With DFT (r2SCAN), we obtain for the (100) surface plane of MgTiO₃ (space group P-1) (10.0 Å film) a surface formation energy of 0.89 J/m². Calculations on a neutral nitrogen antisite on the carbon site (NC) (3-fold site) in K₃CuC₄N₄ (space group R3c) (24-atom cell) with DFT (r2SCAN) yield a calculated largest energy gap near the Fermi level of 2.541 eV and a calculated gap between the highest occupied and lowest unoccupied levels of 0.963 eV. With hybrid DFT (HSE06), we obtain for Ca substituting for Ga in Ga2S2Te (space group I41md) (4.17% Ca) a calculated largest energy gap near the Fermi level of 1.667 eV, a calculated gap between the highest occupied and lowest unoccupied levels of 1.201 eV, a cell spin magnetic moment of 1 Bohr magnetons and a largest local spin magnetic moment μ_spin of 0.387 Bohr magnetons. Calculations on a neutral vacant iridium site (VIr) in Ti₃Ir (space group Immm) (36-atom cell, Ti-rich) with hybrid DFT (HSE06) (remark: doubtful: it includes the strain energy of another functional's geometry) yield a ΔEf of 1.52 eV. Calculations on the (100) surface plane of Ca₆ZnAl (space group I4/mmm) (10.5 Å film) with r2SCAN+rVV10 (remark: doubtful: it includes the strain energy of another functional's geometry) yield a surface formation energy of 0.65 J/m². With hybrid DFT (HSE06), we obtain for the (001) surface plane of WRh₃ (space group Pmmn) (14.2 Å film) a work function φ of 5.00 eV. With OFR2, we obtain for silicon-site germanium (Ge_Si) in LaV₂Si₂C (space group P4/mmm) (1 in 8) an electronic DOS in a window of about ±0.4 eV centered on the Fermi energy of 0.652 states/eV per atom. Calculations on the (001) surface of Ba2MgO3 (space group C2/c) (12.5 Å film) with HISS yield an ionization potential (IP) of 5.42 eV. With DFT (r2SCAN), we obtain for ZrNiGa (space group P-62m) an electronic DOS in a window of about ±0.4 eV centered on the Fermi energy of 0.432 states/eV per atom. Calculations on zirconium-site titanium (TiZr) in MgZr₂As₂ (space group P4/mbm) (1 in 12) with r2SCAN+SOC (remark: doubtful: it includes the strain energy of another functional's geometry) yield a ΔE_sub of 0.57 eV. Calculations on a neutral Se-on-Te antisite (site 1 of 2) in Te3Se4 (space group C2/m) (35-atom cell, Te-rich) with rev-vdW-DF2 (remark: doubtful: it includes the strain energy of another functional's geometry) yield a ΔEf of 0.01 eV. With BLYP, we obtain for Zr substituting for Hf (10-fold site) in HfNiSi (space group R-3m) (25% Zr) a calculated gap between the highest occupied and lowest unoccupied levels of 0.127 eV. With DFT-PBEsol, we obtain for the (110) surface plane of MgFeIr₂ (space group Fm-3m) (4.3 Å film) a magnetization M of 0.64 Bohr magnetons per atom. With DFT (r2SCAN), we obtain for the (100) surface plane of Ru₃CoAl₄ (space group I4/mmm) (10.4 Å film) an electronic DOS in a window of about ±0.2 eV centered on the Fermi energy of 0.780 states/eV per atom. With hybrid DFT (HSE06), we obtain for LiLuNiSn (space group F-43m) a calculated largest energy gap near the Fermi level of 0.530 eV and a calculated gap between the highest occupied and lowest unoccupied levels of 0.530 eV. Calculations on palladium-site rhodium (RhPd) (site 1 of 7) in Pd₁₄ZnAs (space group Amm2) (1 in 28) with DFT (r2SCAN) yield a unit-cell edge length a of 8.943 Å, a lattice parameter b of 5.730 Å, a unit-cell edge length c of 9.278 Å, an average distance from the dopant site to its 12 nearest neighbors of 2.786 Å and an atomic volume change ΔΩ/Ω0 of -0.351 %.